Calculated properties

We ran DFT (r2SCAN) on orthorhombic W₄Ta₃B₂(130) (Cmmm, #65) and found that its surface energy is 3.89 J/m2.
When orthorhombic Nb₂BC (Cmcm, #63) is calculated with DFT (r2SCAN), the net magnetic moment is 0.00 μB/atom.
When orthorhombic ordered Sr₀.₇₅Ca₀.₂₅CoN (Pmmm, #47) is calculated with DFT (r2SCAN), the largest atomic moment is 1.37 μB, the magnetisation is 0.00 T and the lead of parallel spins over the best other order is -326 meV per magnetic atom.
When layered lithium chromite is calculated with r2SCAN+U, the computed band gap is 3.45 eV.
We ran ensemble Monte Carlo (on r2SCAN's valleys corrected by HSE06) on AgInS2 (P-4m2) (bands: hse06, direction: fastest, kelvin: 300, field: 100, length: 50) and found that its maximum drift velocity of electrons is 1.99 10⁷ cm/s, its field at which electrons reach 90% of their maximum velocity is 28 kV/cm, its field at the electrons' peak velocity is 37 kV/cm, its fall of the electrons' velocity between the field of its maximum and twice that field is 29 %, its drift velocity of electrons at 100 kV/cm is 1.19 10⁷ cm/s and its mean energy of electrons at 100 kV/cm is 0.922 eV.
When Sr2TiTaO6 (Fm-3m) is calculated with r2SCAN+rVV10, the volume is 12.5 Å³/atom.
We ran DFT (r2SCAN) on orthorhombic WBa₂O₅(101) (Cmc2₁, #36) (remark: perhaps lowered by a distortion) and found that its surface energy is 0.56 J/m2.
We ran r2SCAN+rVV10, for the best-conducting or the mean polarisation on La4BiSe3 (Pm-3m) and found that its energy of the lowest plasmon for the best-conducting or the mean polarisation is 1.64 eV.